face-centered cubic Co
functional: r²SCAN
rms displacement along one axis at 0 K (Co): 0.038 Å